According to LAK on r2SCAN geometries, an In atom (bonded to 6 O; 3.59 Å from the defect) at an O vacancy holding one H (charge +1; as H on metal; the missing O was bonded to 2 In and 1 Zn; nearest metals In at 2.1 Å, In at 2.1 Å, Zn at 2.7 Å, Zn at 3.6 Å and Zn at 3.6 Å) in low-density non-crystalline InGaZnO4 (mass density 5.53 g/cm³) (remark: such values missed their lab check, which had only other elements; a learned potential made the glass) has a quadrupole coupling C_Q of ¹¹⁵In of -159 MHz.